First-principles data

Within PBEsol on HSE06 geometries, interstitial Si in beta-Si3N4 (charge +1, spin 1/2, about S6 symmetry, nucleus: Si with 6 N at 2.51 to 2.53 Å and 6 Si at 2.84 to 2.85 Å, part of the defect and with the most spin) is found to have a net spin on the atom (in its Voronoi cell) of 0.623 electrons.